First-principles data

| Crystal | Space group | System | Functional | Remark | Average outward breathing displacement of the defect's nearest neighbours [Å] | Maximum host-atom displacement [Å] |
|---|---|---|---|---|---|---|
| WMoN2 (tungsten molybdenum nitride) | Pmm2, no. 25 | V_Mo^{0} defect, periodic cell with 32 atoms | DFT-PBE | - | 0.036 | 0.099 |
| Si4CGe3 | Amm2, no. 38 | V_Ge^{0} defect (site 2 of 2), periodic cell with 32 atoms | DFT-PBEsol | - | -0.535 | 1.745 |
| theta-CuAl2 | I4/mcm, no. 140 | V_Cu^{0} defect, periodic cell with 24 atoms | DFT-r2SCAN | - | -0.049 | 0.077 |
| Zn3S2Se | P3m1, no. 156 | V_Se^{0} defect (site 2 of 2), periodic cell with 36 atoms | DFT-r2SCAN | - | -0.408 | 0.456 |
| Ni-Au compound NiAu | R-3m, no. 166 | Au_Ni^{0} defect, periodic cell with 32 atoms | DFT-PBE | - | 0.066 | 0.084 |
| BiSbTe3 | R3m | neutral Te vacancy (next to 3 Sb), 35-atom cell | PBE+D3(BJ) | - | -0.121 | 0.133 |
| HgCd2SeTe2 | P3m1, no. 156 | Hg_Se^{0} defect, periodic cell with 24 atoms | DFT-r2SCAN | - | 0.158 | 0.326 |
| In3PAsSb | P3m1, no. 156 | V_Sb^{0} defect, periodic cell with 24 atoms | DFT-PBEsol | - | -0.250 | 0.479 |
| Co3NiSi8 (cobalt nickel silicide) | C2/m, no. 12 | V_Co^{0} defect (site 2 of 2), periodic cell with 36 atoms | DFT-PBEsol | - | -0.057 | 0.062 |
| CdZn5S6 (cadmium zinc sulfide) | P3m1, no. 156 | V_S^{0} defect (site 5 of 6), periodic cell with 36 atoms | DFT-PBEsol | - | -0.249 | 0.606 |
| SrMn2As2 (strontium manganese arsenide) | P-3m1, no. 164 | Mn_As^{0} defect, periodic cell with 30 atoms | DFT-PBEsol | not the ground state; doubtful | -0.063 | 0.103 |
| Li2NbBiO6 (lithium niobium bismuth oxide) | R3, no. 146 | V_Li^{0} defect (3-fold site), periodic cell with 40 atoms | DFT-PBE | - | 0.179 | 0.234 |
| Si3C2Ge | C2, no. 5 | V_C^{0} defect (site 2 of 3), periodic cell with 36 atoms | DFT-PBE | - | 0.076 | 0.452 |
| Pd-Cu compound PdCu3 | P4/mmm, no. 123 | V_Pd^{0} defect, 32-atom simulation cell, -2% equibiaxial strain parallel to (001) | DFT-PBEsol | - | -0.055 | 0.087 |
| 2H-MoTe2 | P63/mmc, no. 194 | V_Te^{0} defect, periodic cell with 24 atoms | rev-vdW-DF2 | - | -0.083 | 0.101 |
| 2H-AlN | - | V_N^{0} defect, periodic cell with 36 atoms | DFT-PBE | - | -0.028 | 0.033 |